crystal	symmetry	theory	result
C1 Ga1 Hf3 N1	P-3m1, #164	DFT-r2SCAN	avg. Bader charge (Hf) 1.77 e; avg. Bader charge (Ga) -1.12 e; avg. Bader charge (C) -2.17 e; avg. Bader charge (N) -2.01 e
Sr2Ag6Zn3	R-3c	DFT-r2SCAN	avg. Bader charge (Sr) 1.41 e; avg. Bader charge (Ag) -0.51 e; avg. Bader charge (Zn) 0.08 e
Au4 Ba3 In4	Immm, #71	DFT-r2SCAN	avg. Bader charge (Ba) 1.26 e; avg. Bader charge (Au) -1.14 e; avg. Bader charge (In) 0.20 e
calcium chromite (CaCr2O4)	Cmcm, #63	r2SCAN+U	avg. Bader charge (Ca) 1.56 e; avg. Bader charge (Cr) 1.84 e; avg. Bader charge (O) -1.31 e
Cu4 Hf3 Sn2	P-62m, #189	DFT-r2SCAN	avg. Bader charge (Hf) 1.43 e; avg. Bader charge (Cu) -0.48 e; avg. Bader charge (Sn) -1.19 e
Au1 S2 Sb1	R-3m, #166	r2SCAN+rVV10	avg. Bader charge (Au) 0.17 e; avg. Bader charge (Sb) 1.32 e; avg. Bader charge (S) -0.75 e
Ca1 Cl6 Hg1 Pb1	P-31c, #163	r2SCAN+rVV10	avg. Bader charge (Ca) 1.60 e; avg. Bader charge (Pb) 1.38 e; avg. Bader charge (Hg) 0.97 e; avg. Bader charge (Cl) -0.66 e
Na2MgHfO4	P2/m	DFT-r2SCAN	avg. Bader charge (Na) 0.86 e; avg. Bader charge (Mg) 1.75 e; avg. Bader charge (Hf) 2.62 e; avg. Bader charge (O) -1.52 e
Al7 In1 La8 O24	Pm-3m, #221	DFT-r2SCAN	avg. Bader charge (La) 2.16 e; avg. Bader charge (In) 2.01 e; avg. Bader charge (Al) 2.59 e; avg. Bader charge (O) -1.56 e
Al5 Ni2 Ti4	P2/m, #10	DFT-r2SCAN	avg. Bader charge (Ti) 1.17 e; avg. Bader charge (Ni) -1.80 e; avg. Bader charge (Al) -0.22 e
Ca4Ni13C4	Cmmm	DFT-r2SCAN	avg. Bader charge (Ca) 1.34 e; avg. Bader charge (Ni) -0.11 e; avg. Bader charge (C) -0.97 e
Al1 Au6 Sr2 Zn1	C2/m, #12	DFT-r2SCAN	avg. Bader charge (Sr) 1.50 e; avg. Bader charge (Au) -0.88 e; avg. Bader charge (Zn) 0.42 e; avg. Bader charge (Al) 1.89 e